formula; space group; system; theory; result
K2OsO2(OH)4; I4/mmm; -; HSE06; calculated least direct gap 1.73 eV
BaCoON; P31; -; r²SCAN linear response, mean field; mean-field Néel temperature by linear response 2021 K
tetragonal LuY2Pd3Bi3; I-4m2; -; HSE06; calculated least direct gap 0.11 eV
rutile FeO2; -; spin-restricted; r2SCAN; energy of formation -1.2 eV per atom
monoclinic MnCr4VS8; P2/m; -; r2SCAN; volume 17 Å³ per atom
trigonal Bi4Be3O3; P321; -; r²SCAN+rVV10; energy of formation -1.6 eV per atom
Fe7Co4Si5; Amm2; transition: Curie; PBE force theorem, mean field; mean-field Curie temperature by the force theorem 1152 K
rhombohedral Li5Ga2; R-3m; -; r2SCAN; volume 16 Å³ per atom